{"compound": "amorphous SiO2 with a surface OH density of 4.1 nm⁻²", "system": "band of the bend of OH bonded to Si (mixed with the Si-O stretch of OH bonded to Si; the lower in wavenumber of 2 such; 2 modes per cell) at the reacting site after the step O-H* + (O)2Hf(C5H5)(NMe2)* → (O)3Hf(C5H5)* + HNMe2 (earlier: HfCp(NMe2)3 binds at O-H and loses NMe2 as HNMe2, then the grafted group loses NMe2 as HNMe2 to another O-H), 1.5 nm² cell", "method": "rev-vdW-DF2", "remark": "such values missed their lab check in r2SCAN+rVV10; one small patch, and a learned potential made the glass; the product may have lower forms", "harmonic vibrational frequency (intensity-weighted average) [cm^-1]": 856}
{"compound": "2H-WSe2", "space_group": "P63/mmc", "system": "N on Se's site next to Re on W's site, 2H polytype, at the measured lattice, charge 0, Cs symmetry, local vibrational mode: the 3rd highest of 4, mainly a stretch of Re-N", "method": "RPBE", "harmonic wavenumber [cm^-1]": 538}
{"compound": "uncovered (111) face of rhodium", "system": "band of the symmetric C-H stretch of CH3 bonded to C (the higher in wavenumber of 2 such; one mode per cell) at the reacting site after the step ZnEt2 → ZnEt* + Et*, 1.0 nm² cell", "method": "DFT (PBEsol)", "remark": "such values missed their lab check in r2SCAN+rVV10; the product may have lower forms", "harmonic wavenumber [cm^-1]": 2926}
{"compound": "CuAu-I ordered InGaAs2", "space_group": "P-4m2", "system": "Be on Ga's site next to S on As's site, In and Ga in alternate (001) planes (the real alloy is mostly random), charge 0, Cs symmetry, local vibrational mode: the highest of 3", "method": "r2SCAN meta-GGA", "harmonic wavenumber [cm^-1]": 437, "harmonic vibrational frequency (64-site supercell, single k-point) [cm^-1]": 424}
{"compound": "sinoite (disilicon dinitride oxide)", "system": "Al_{Si}–V_{O} pair, charge -1, C1 symmetry, local vibrational mode: the highest of 2, mostly of atoms other than the defect's Al, in a phonon gap", "method": "r2SCAN meta-GGA", "remark": "its lab check passed, but had no case like this", "harmonic wavenumber [cm^-1]": 867}
{"compound": "indium gallium zinc oxide (InGaZnO4)", "space_group": "P2/m", "system": "Al_{Ga}–O_{i} pair, Ga and Zn ordered in rows, charge -2, C1 symmetry, local vibrational mode: the 3rd highest of 3 found about its light atoms", "method": "r2SCAN meta-GGA", "remark": "its lab check passed, but had no case like this; the structure may be metastable in r2SCAN; may lie within the host's longitudinal optical band", "harmonic wavenumber [cm^-1]": 705}
{"compound": "uncovered (0001) face of ruthenium", "system": "band of the antisymmetric W-C stretch of C bonded to O and W (one mode per cell) at the reacting site after the step W(CO)6 → W(CO)5* + CO*, 1.0 nm² cell", "method": "DFT (PBEsol)", "remark": "such values missed their lab check in r2SCAN+rVV10; the product may have lower forms", "harmonic wavenumber [cm^-1]": 420}
{"compound": "β-carborundum", "system": "V_{C}–H_{i} pair, 3C polytype, charge +1, Cs but nearly C2v symmetry, local vibrational mode: the highest of 2, mainly a stretch of Si-H", "method": "PBEsol at r2SCAN's lattice", "remark": "rough, as the stretch pulls hard on its neighbours", "harmonic vibrational frequency (90-site supercell, single k-point) [cm^-1]": 1560}
{"compound": "gallium monoarsenide (GaAs)", "system": "N_{As}–Se_{As} pair, charge +1, Cs symmetry, local vibrational mode: the highest of 3", "method": "r2SCAN meta-GGA", "harmonic wavenumber [cm^-1]": 478, "harmonic vibrational frequency (64-site supercell, single k-point) [cm^-1]": 470, "harmonic vibrational frequency with the defect's ¹⁴N replaced by ¹⁵N [cm^-1]": 463}
{"compound": "hydroxylated (-111)-oriented monoclinic HfO2 surface with 2.3 × 10¹⁴ terminal and 2.3 × 10¹⁴ bridging OH per cm²", "system": "band of the symmetric S-O stretch of O bonded to Hf and S (mixed with the skeletal bend at S bonded to C and three O; one mode per cell) at the reacting site after the step OH* + MeSO3H → O3SMe* + H2O, 1.3 nm² cell", "method": "DFT (PBEsol)", "remark": "such values missed their lab check in r2SCAN+rVV10; the product may have lower forms", "harmonic wavenumber [cm^-1]": 1007}
{"compound": "2×1-reconstructed (100) face of silicon with one hydrogen atom chemisorbed on every dimer atom", "system": "band of the skeletal bend at CH bonded to two C and Ru (mixed with the antisymmetric Ru-C stretch of CH bonded to two C and Ru; the lower in wavenumber of 2 such; one mode per cell) at the reacting site after the step Si-H* + Ru(EtCp)(dmpd) → Si-Ru(EtCp)* + Hdmpd (dmpd = 2,4-dimethylpentadienyl), 1.2 nm² cell", "method": "r2SCAN+rVV10", "remark": "the product may have lower forms", "harmonic wavenumber [cm^-1]": 576, "harmonic vibrational frequency upon H-to-D isotopic substitution [cm^-1]": 507}
{"compound": "alpha-aluminum(III) oxide", "space_group": "R-3c", "system": "N_{O}–N_{O} pair, charge +1, C1 symmetry, local vibrational mode: the only one, mainly a stretch of N-N", "method": "PBEsol at r2SCAN's lattice", "remark": "its lab check passed, but had no case like this", "harmonic wavenumber [cm^-1]": 989}
{"compound": "uncovered (111) face of gold", "system": "band of the symmetric Si-C stretch of CH3 bonded to Si (one mode per cell) at the reacting site after the step SiMe3(NMe2) → SiMe3* + NMe2*, 1.2 nm² cell", "method": "r2SCAN+rVV10", "remark": "such values missed their lab check in r2SCAN+rVV10; the real surface's full reconstruction is left out; the product may have lower forms", "harmonic wavenumber [cm^-1]": 617, "harmonic vibrational frequency upon H-to-D isotopic substitution [cm^-1]": 556}
{"compound": "tetragonal strontium titanium trioxide", "space_group": "I4/mcm", "system": "V_{Ti}–H_{i} pair, charge -3, C1 but nearly Cs symmetry, local vibrational mode: the only one, mainly a stretch of O-H", "method": "HSE06 at r2SCAN's lattice", "remark": "the perfect host has unstable modes in r2SCAN", "harmonic wavenumber [cm^-1]": 3686}
{"compound": "uncovered (110) face of molybdenum", "system": "band of the Mo-O stretch of O bonded to C and three Mo (mixed with the skeletal bend at Mo bonded to 10 Mo and O; the lower in wavenumber of 2 such; one mode per cell) at the reacting site before the step OMe* → O* + CH3* (earlier: OMe is adsorbed alone), 1.1 nm² cell", "method": "DFT (PBEsol)", "remark": "such values missed their lab check in r2SCAN+rVV10", "harmonic wavenumber [cm^-1]": 319}
{"compound": "aluminium nitride (AlN)", "system": "B_{Al}–N_{i} pair, charge -1, Cs symmetry, local vibrational mode: the 2nd highest of 3", "method": "HSE06 at r2SCAN's lattice", "harmonic wavenumber [cm^-1]": 1004}
{"compound": "monoclinic gallium sesquioxide", "system": "O_{i}–O_{i} pair, charge 0, at a 3-fold site of O, C1 but nearly Cs symmetry, local vibrational mode: the 2nd highest of 2, mainly a stretch of O-O", "method": "HSE06 at r2SCAN's lattice", "remark": "its lab check passed, but had no case like this", "harmonic vibrational frequency (80-site supercell, single k-point) [cm^-1]": 1073}
{"compound": "zinc monoxide (ZnO)", "system": "Mg_{Zn}–Li_{i} pair, charge +1, Cs symmetry, local vibrational mode: the 4th highest of 5, in a phonon gap", "method": "r2SCAN meta-GGA", "remark": "its lab check passed, but had no case like this", "harmonic wavenumber [cm^-1]": 309, "harmonic vibrational wavenumber after ²⁴Mg → ²⁶Mg substitution of the defect Mg atom [cm^-1]": 304}
{"compound": "HfZrO4", "space_group": "Pc", "system": "interstitial H next to interstitial H, polar orthorhombic phase, Hf and Zr in alternate (001) planes, charge -2, C1 symmetry, local vibrational mode: the highest of 6", "method": "RPBE at r2SCAN's lattice", "harmonic vibrational frequency (96-site supercell, single k-point) [cm^-1]": 1656}
{"compound": "β-Si3N4(0001) with 6.0 NH2/nm² and 6.0 NH/nm²", "system": "band of the C-C stretch of CH3 bonded to C (mixed with the Si-N stretch of NH bonded to Hf and Si; N-C stretch of CH2 bonded to C and N; the lower in wavenumber of 2 such; one mode per cell) at the reacting site before the step N-Hf(NH2)(NEtMe)2* + NH3 → N-Hf(NH2)2(NEtMe)* + HNEtMe (earlier: Hf(NEtMe)4 binds at N-H and loses NEtMe as HNEtMe, then NH3 replaces the grafted group's NEtMe with NH2, releasing HNEtMe), 1.5 nm² cell", "method": "rev-vdW-DF2", "remark": "such values missed their lab check in r2SCAN+rVV10", "harmonic wavenumber [cm^-1]": 858}
{"compound": "α-quartz GeO2", "space_group": "P3121", "system": "P on Ge's site, charge +1, C2 symmetry, local vibrational mode: the 2nd highest of 9, mainly a stretch of O-P", "method": "r2SCAN meta-GGA", "remark": "its lab check passed, but had no case like this", "harmonic wavenumber [cm^-1]": 1076, "harmonic LVM frequency with one ¹⁶O located 1.54 Å from the defect P replaced by ¹⁸O [cm^-1]": 1064}
{"compound": "MgO", "space_group": "Fm-3m", "system": "Ti on Mg's site next to interstitial H, charge -1, C3v symmetry, local vibrational mode: the 2nd highest of 2, 2-fold degenerate", "method": "r2SCAN meta-GGA", "harmonic wavenumber [cm^-1]": 1621, "harmonic vibrational frequency of the deuterated defect (H → D) [cm^-1]": 1165}
{"compound": "A-lanthanum sesquioxide", "system": "Al_{La}–N_{O} pair, charge +2, at a 4-fold site of O, C1 symmetry, local vibrational mode: the 5th highest of 5, shared by the defect's Al and N", "method": "r2SCAN meta-GGA", "remark": "its lab check passed, but had no case like this", "harmonic wavenumber [cm^-1]": 606, "harmonic vibrational frequency with the defect's ¹⁴N replaced by ¹⁵N [cm^-1]": 595, "harmonic LVM frequency with one ¹⁶O located 1.78 Å from the defect Al replaced by ¹⁸O [cm^-1]": 602}
{"compound": "uncovered (111) face of copper", "system": "band of the symmetric Cu-O stretch of O bonded to three Cu (one mode per cell) at the reacting site after the step MoO2Cl2 → MoOCl2* + O*, 0.9 nm² cell", "method": "rev-vdW-DF2", "remark": "such values missed their lab check in r2SCAN+rVV10; the product may have lower forms", "harmonic wavenumber [cm^-1]": 498}
{"compound": "gallium mononitride (GaN)", "system": "Al_{Ga}–B_{Ga} pair, charge +1, Cs symmetry, local vibrational mode: the 10th highest of 10 found about its light atoms, in a phonon gap", "method": "r2SCAN meta-GGA", "remark": "its lab check passed, but had no case like this; further local modes may be missing", "harmonic wavenumber [cm^-1]": 383}
{"compound": "molybdenite (moly disulfide)", "space_group": "P6_3/mmc", "system": "N_{S} defect, 2H polytype, at the measured lattice, charge -1, C3v symmetry, local vibrational mode: the 3rd highest of 3, mostly of atoms other than the defect's N, in a phonon gap", "method": "RPBE", "remark": "its lab check passed, but had no case like this", "harmonic wavenumber [cm^-1]": 253}
{"compound": "bare Ir(111)", "system": "band of the symmetric Ir-Si stretch of SiH bonded to three Ir (mixed with the bend of IrH bonded to 9 Ir and Si; 2 modes per cell) at the reacting site after the step SiH2Cl* → SiH2* + Cl* (earlier: SiH2Cl2 dissociates at its bond to Cl), 1.0 nm² cell", "method": "DFT (PBEsol)", "remark": "such values missed their lab check in r2SCAN+rVV10; one H had left the Si atom beforehand, which the equation doesn't show; the product may have lower forms", "harmonic vibrational frequency (intensity-weighted average) [cm^-1]": 432}
{"compound": "uncovered (110) face of tungsten", "system": "band of the W-O stretch of O bonded to C and two W (mixed with the skeletal bend at C bonded to O, Ru and three W; one mode per cell) at the reacting site after the step Ru(dmbd)(CO)3 → Ru(dmbd)(CO)2* + CO* (dmbd = 2,3-dimethylbutadiene), 1.1 nm² cell", "method": "rev-vdW-DF2", "remark": "such values missed their lab check in r2SCAN+rVV10; the product may have lower forms", "harmonic wavenumber [cm^-1]": 307}